Calculated properties

formula  symmetry  method  remark  maximum zone-center phonon frequency (no LO-TO splitting) [cm-1]
Cd5Se4Te  I-4m2  revPBE+D3(BJ)  without LO-TO splitting  199